[DD-RSH-CAM] ordered In₀.₂₅Al₀.₇₅As in P4̄3m, In-site Na, alloy with ordered site occupancies (remark: this charge state isn't settled): distance from the Na atom to its nearest neighbour, As (charge +1) = 2.77 Å, displacement of the Na atom from the lattice site (charge +1) = 0.07 Å
[HSE06] 2H-MoSe₂, Mo-site Pd (remark: this charge state isn't settled): distance from the Pd atom to its nearest neighbour, Se (charge -3) = 2.40 Å, displacement of the Pd atom from the lattice site (charge -3) = 0.65 Å